Computed values

Cs2AuGaCl6 (space group Fm-3m); DFT (PBEsol); cell volume per atom 26.0 Å^3/atom
NiPd₂PtSi₄ (space group No. 6); DFT-LDA; density of states within about 0.2 eV of the Fermi energy 0.279 states/eV per atom
AuPd (space group No. 166), -1.2% uniaxial strain along [1-100]; DFT (PBE); cell volume per atom 16.7 Å^3/atom
Pb2HfZrO6 (space group R3m), +0.5% uniaxial strain along [11-20]; MACE-MPA-0 (machine-learned potential); E(ε) − E(0) 0.212 meV/atom; uniaxial stress (tension positive) 0.890 GPa
AlNiTi (space group No. 38), +3% uniaxial strain along [010]; DFT-LDA; length of lattice vector a 7.760 Å; b-axis length 5.075 Å; lattice parameter c 8.204 Å; crystal density 5.491 g/cc; avg. NN distance r_NN 2.445 Å; shortest Ni nearest-neighbour distance 2.339 Å
Co (space group Fm-3m); DFT (PBEsol); speed of sound (shear waves, polycrystal) 3.557 km/s; elastic Debye temperature θ_D 540.7 K; vs expt.: Debye temperature = 410 K (cubic); Co (hcp, P63/mmc): transverse speed of sound = 3037 m/s (polycrystal)
MoS₂Te₂W (space group No. 156), -1.6% uniaxial strain along [1-100]; rev-vdW-DF2; computed energy band gap 0.19 eV
Ag3GaO3 (space group R32); MACE-MPA-0 (machine-learned potential); cell volume per atom 15.9 Å^3/atom
phenacite-type Ge₃N₄; DFT-LDA; computed energy band gap 2.75 eV
HfSe₄V, nanosheet, on the lattice of HfVS4; DFT (PBE); electron work function 5.12 eV
GaIn₂O₆Y (space group No. 187); DFT (PBE); arithmetic mean of the Voigt and Reuss shear moduli 45.00 GPa; Young's modulus E in the Hill approximation 122.1 GPa; C11 208.4 GPa; C12 148.4 GPa; C13 90.62 GPa
AsGa₃PSb (space group No. 44); revPBE+D3(BJ); isotropic aggregate V_P 4.968 km/s; speed of sound (shear waves, polycrystal) 2.844 km/s; elastic Debye temperature θ_D 326.4 K
GeSe, sheet, +3% uniaxial strain along a shortest lattice vector; DFT (PBEsol); length of lattice vector a 4.060 Å; b-axis length 3.975 Å; avg. NN distance r_NN 2.497 Å; height difference Δz between the highest and lowest atoms 2.651 Å; shortest Se nearest-neighbour distance 2.497 Å; longest Se–neighbour distance in the first coordination sphere 2.710 Å
Ca₂Ni₆P₅ (space group No. 139), +1.5% uniaxial strain along [001]; r2SCAN meta-GGA; density of states within about 0.4 eV of the Fermi energy 0.539 states/eV per atom
Ge₂HfO₈Zr (space group No. 82), +3% biaxial strain in the (100) plane; HSE06@PBE; computed energy band gap 5.53 eV
ZrSnS4 (space group Cmmm); r2SCAN meta-GGA; cell volume per atom 23.2 Å^3/atom